Computed values

* ordered Hf0.5Ti0.5N (Pmmn): PET-OMAD-S (machine-learned potential) ΔEf -1.93 eV atom⁻¹